Relaxed structures from a DFT study of these cases:
- a Ga vacancy with added 3 H near the interface of Al2O3 on GaN(0001)
- a Ga vacancy near the interface of Al2O3 on GaN(0001)

They can include metastable forms and reference structures, such as a clean host or a free molecule. Learned potentials proposed many of the starting structures, and made any amorphous part.

A periodic cell (Al52Ga74H7N75O79), relaxed in HSE06:
287
Lattice="11.4785 0 0 -0.4415 11.47 0 -0.3313 -0.3754 23.6772" pbc="T T T"
N 7.859 5.502 0.045
N 0.79 10.093 0.039
N 8.739 2.461 0.113
N 2.523 4.01 0.085
N 10.952 4.792 0.123
N 6.536 0.178 0.232
N 0.334 1.694 0.194
N 4.745 6.27 0.166
N 6.96 8.559 0.152
N 3.902 9.37 0.186
N 1.681 7.069 0.256
N 10.043 7.836 0.291
N 9.151 10.892 0.281
Ga 5.156 1.489 0.671
Ga 2.156 2.199 0.7
Ga 7.353 3.742 0.67
Ga 4.308 4.477 0.749
Ga 2.541 10.632 0.739
Ga 8.298 0.736 0.846
Ga 10.473 3.017 0.766
Ga 1.221 5.25 0.798
Ga 9.575 6.009 0.799
Ga 6.551 6.756 0.767
Ga 3.479 7.579 0.814
Ga 0.339 8.364 0.832
Ga 5.666 9.835 0.82
Ga 10.962 11.344 0.793
Ga 8.682 9.087 0.88
N 5.185 1.456 2.662
N 2.112 2.216 2.671
N 10.501 2.987 2.719
N 7.395 3.741 2.673
N 4.306 4.504 2.713
N 1.227 5.278 2.743
N 6.528 6.799 2.729
N 2.539 10.636 2.707
N 10.953 11.388 2.738
N 8.287 0.705 2.774
N 9.612 6.028 2.752
N 3.436 7.575 2.753
N 0.353 8.344 2.769
N 8.722 9.102 2.805
N 5.648 9.868 2.758
Ga 3.432 0.952 3.335
Ga 5.639 3.23 3.327
Ga 6.507 0.199 3.361
Ga 0.353 1.714 3.351
Ga 8.726 2.498 3.364
Ga 2.548 3.991 3.356
Ga 10.941 4.763 3.381
Ga 7.839 5.512 3.353
Ga 4.762 6.286 3.354
Ga 1.672 7.058 3.391
Ga 10.057 7.816 3.385
Ga 6.955 8.581 3.398
Ga 3.869 9.37 3.362
Ga 0.794 10.127 3.397
Ga 9.177 10.897 3.388
N 6.518 0.2 5.312
N 3.426 0.96 5.294
N 0.349 1.717 5.309
N 8.742 2.488 5.322
N 5.643 3.244 5.289
N 2.541 4.003 5.316
N 10.944 4.767 5.336
N 7.849 5.534 5.306
N 4.76 6.307 5.309
N 1.665 7.061 5.344
N 10.063 7.826 5.34
N 6.966 8.605 5.342
N 3.869 9.373 5.315
N 0.785 10.127 5.346
N 9.183 10.9 5.336
Ga 5.189 1.468 5.94
Ga 7.407 3.756 5.943
Ga 4.315 4.518 5.922
Ga 6.532 6.812 5.944
Ga 3.437 7.586 5.945
Ga 11.386 -0.056 5.974
Ga 8.288 0.7 5.954
Ga 2.105 2.222 5.968
Ga 10.509 2.983 5.973
Ga 1.225 5.276 5.983
Ga 9.61 6.038 5.956
Ga 0.345 8.341 5.979
Ga 8.743 9.113 5.962
Ga 5.635 9.888 5.951
Ga 2.554 10.653 5.955
N -0.081 -0.054 7.927
N 8.296 0.692 7.909
N 5.181 1.476 7.887
N 2.098 2.228 7.93
N 10.52 2.982 7.936
N 7.417 3.762 7.891
N 4.313 4.535 7.868
N 9.609 6.043 7.907
N 6.546 6.834 7.889
N 3.431 7.597 7.898
N 8.763 9.117 7.913
N 5.632 9.903 7.899
N 2.55 10.663 7.901
N 1.218 5.284 7.957
N 0.349 8.345 7.952
Ga 6.514 0.225 8.545
Ga 8.739 2.478 8.531
Ga 5.639 3.26 8.495
Ga 2.573 4.003 8.547
Ga 4.777 6.321 8.486
Ga 1.681 7.079 8.548
Ga 10.058 7.813 8.55
Ga 6.976 8.638 8.506
Ga 3.865 9.389 8.533
Ga 0.8 10.14 8.542
Ga 3.43 0.967 8.574
Ga 0.35 1.705 8.625
Ga 10.906 4.776 8.58
Ga 7.845 5.545 8.552
Ga 9.197 10.904 8.569
N 5.637 3.284 10.417
N 4.804 6.338 10.409
N 6.975 8.69 10.437
N 6.491 0.27 10.493
N 3.417 0.981 10.529
N 8.743 2.482 10.466
N 2.607 4.001 10.51
N 7.812 5.539 10.511
N 1.791 6.982 10.531
N 9.928 7.735 10.498
N 3.849 9.404 10.479
N 0.856 10.232 10.487
N 9.226 10.909 10.52
N 0.349 1.689 10.625
N 10.877 4.777 10.557
H 0.648 9.329 10.896
Ga 1.221 5.204 11.046
H 1.131 7.587 11.007
H 10.787 7.99 10.973
Ga 10.469 2.962 11.148
Ga 7.388 3.734 11.053
Ga 4.387 4.578 11.078
Ga 6.532 6.886 11.075
Ga 3.551 7.613 11.104
Ga 8.727 9.157 11.114
Ga 5.635 9.946 11.055
Ga 8.282 0.703 11.156
Ga 5.165 1.559 11.16
Ga 2.132 2.248 11.225
Ga 2.594 10.689 11.217
Ga -0.081 -0.12 11.305
Ga 9.511 5.995 11.308
H 8.331 0.653 12.695
O 6.634 7.402 12.832
O 4.826 1.958 12.923
O 7.316 3.385 12.874
O 4.763 4.784 12.923
O 1.081 5.05 12.864
O 3.912 7.503 12.894
O 9.105 8.969 12.911
O 5.359 9.978 12.872
O 1.833 2.491 13.067
O 10.377 3.019 13.075
O 9.024 6.106 13.141
O -0.194 10.751 13.06
O 2.595 10.883 13.093
O 0.195 7.844 13.408
Al 8.194 7.681 13.69
Al 5.602 3.316 13.75
Al 0.477 3.617 13.821
Al 5.335 8.361 13.816
Al 8.711 2.896 13.891
Al 4.026 6.069 13.937
Al 4.196 10.853 13.932
Al 0.816 6.383 14.009
Al 10.665 9.219 13.998
Al 1.153 11.217 14.315
Al 2.81 2.451 14.572
O 8.644 1.316 14.739
O -0.32 5.184 14.844
O 2.441 6.167 14.788
Al 9.301 5.711 14.938
O 6.975 8.615 14.863
O 5.506 0.46 15.004
O 4.119 3.61 15.015
O 4.264 9.398 14.971
O 0.38 0.856 15.121
O 5.106 6.859 15.051
O 9.515 7.563 15.139
O 3.003 0.801 15.246
O 6.641 2.957 15.227
O 8.953 3.991 15.205
O 9.48 10.222 15.192
O 0.76 9.762 15.282
Al 10.133 0.485 15.36
O 1.335 3.181 15.398
Al 7.01 1.15 15.577
O 7.495 5.898 15.717
Al 7.999 9.617 15.932
Al 6.508 7.316 16.137
Al 7.446 4.186 16.323
Al 4.481 0.833 16.496
Al 2.405 6.465 16.532
O 7.274 11.078 16.53
Al 0.602 1.954 16.637
Al -0.184 5.008 16.636
Al 4.345 3.953 16.749
Al 4.051 9.133 16.656
O 2.554 8.201 16.848
O 10.319 1.379 16.86
O 0.746 6.405 16.929
Al 0.981 9.152 16.892
O 9.72 5.791 16.989
Al 9.594 7.577 17.029
O 7.956 8.282 17.114
O 6.142 1.4 17.193
O 3.817 2.36 17.3
O 5.916 4.481 17.406
O 3.243 5.209 17.443
O 5.306 8.032 17.353
O 10.777 8.858 17.425
O 3.953 10.736 17.448
O -0.075 3.504 17.532
O 8.498 3.784 17.797
Al 9.575 2.434 18.031
Al 7.156 0.336 18.055
O 1.492 1.382 18.118
O 1.551 9.857 18.492
Al 9.056 5.327 18.708
O 8.489 1.161 18.756
Al 3.297 2.319 18.985
O 9.693 7.205 19.01
Al 5.058 7.671 19.071
Al 10.269 9.283 19.105
Al 1.518 -0.022 19.215
Al 5.884 4.63 19.224
O 5.899 10.771 19.229
Al 4.077 10.644 19.346
O -0.64 11 19.311
Al 0.295 3.444 19.404
O 2.118 3.666 19.357
Al 2.92 5.31 19.383
O 4.642 6.007 19.448
O 3.733 8.806 19.43
O 8.681 10.101 19.369
O 10.552 2.17 19.527
O 10.698 4.938 19.479
O 1.669 6.636 19.474
O 3.385 0.6 19.603
Al 9.849 0.477 19.683
O 4.793 3.27 19.695
O 7.531 5.194 19.719
Al 1.929 8.44 19.655
Al -0.202 6.654 19.814
O 6.482 8.087 19.947
Al 7.105 9.674 19.862
O 0.104 8.492 20.083
O 1.569 -0.278 21.142
O 0.53 3.609 21.325
O 3.039 5.126 21.309
O 3.968 10.621 21.32
O 9.305 0.62 21.416
O 6.724 2.095 21.361
O 5.802 4.771 21.54
O 2.027 8.655 21.474
O 3.395 2.279 21.56
Al 5.231 2.942 21.568
O 8.957 3.854 21.594
O 10.779 6.317 21.561
O 7.233 9.752 21.633
Al 3.157 0.453 21.674
Al 7.599 5.128 21.656
O 8.015 6.919 21.733
O 4.82 7.644 21.752
O 10.024 9.259 21.752
Al 0.465 9.594 21.764
Al 8.341 2.131 21.901
Al 2.229 3.637 21.872
Al 10.603 4.519 21.91
Al 6.623 8.066 21.89
Al 4.472 5.896 21.976
Al 3.654 9.006 22.005
Al 9.625 7.523 22.141
Al 8.755 10.469 22.139
H 6.241 -0.226 22.89
H -0.019 1.299 22.852
H 1.343 6.722 22.915
N 3.089 0.515 23.654
N 5.254 2.871 23.658
